compound, system, theory, remark, ¹⁷O NMR quadrupolar coupling parameter C_Q [MHz], EFG tensor asymmetry
low-density amorphous InGaZnO4 (5.24 g/cm³), "O atom (bonded to 2 Ga and 1 Zn; 3.11 Å from the defect) at an O vacancy holding one H (charge -1; as H on metal; the missing O was bonded to 1 Ga and 2 Zn; nearest metals Zn at 1.3 Å, Zn at 1.6 Å, Ga at 1.7 Å, In at 3.1 Å and Zn at 3.5 Å)", r²SCAN, "such values missed their lab check; a learned potential made the glass; metals trap two of the electrons, and in HSE06 such forms are almost never as stable as charge +1", 3.67, 0.43